First-principles data

Crystal, Case, Theory, Remark, Result
interstitial H at the interfaces of SiO₂ with both polar surfaces of 4H-SiC, "1.0 Å into the 4H-SiC from interface 1, the Si face, (0001), of 4H-SiC against SiO2, bonded to 1 C + 1 Si at charge +1, bonded to 3 Si at charge -1", hybrid DFT (HSE06), one site in one model; a metastable level; its depth differs with its charge; this method missed its lab check; includes rebonding, vertical level above valence band of 4H-SiC (charge -1 to 0) 0.46 eV; relaxation energy after the vertical transition (charge -1 to 0) 0.81 eV; mass-weighted displacement ΔQ between the charge states (0/-1) 6.0 amu^½ Å
O vacancy near the Al₂O₃/4H-SiC(0001) interface, "1.8 Å into the amorphous Al2O3 from interface 2, the C face, (000-1), of 4H-SiC against Al2O3, at a site bonded to 3 Al", hybrid DFT (HSE06), one site in one model; this method missed its lab check; includes rebonding, vertical level above valence band of 4H-SiC (charge +1 to 0) 2.37 eV; relaxation energy after the vertical transition (charge +1 to 0) 1.19 eV; mass-weighted displacement ΔQ between the charge states (+1/0) 8.1 amu^½ Å